We ran DFT-HSE06 on neutral Vac_Ru (next to 6 Hf and 6 Ru) in HfWRuC (P-6m2) (32-atom host supercell) and found that its DOS near EF (about ±0.4 eV) is 0.425 states/eV per atom.